{"compound": "bismuth tellurochloride", "space_group": "#186", "method": "HSE06+SOC", "undoped Seebeck coefficient at 600 K [uV/K]": -314, "undoped Seebeck coefficient at 900 K [uV/K]": -254}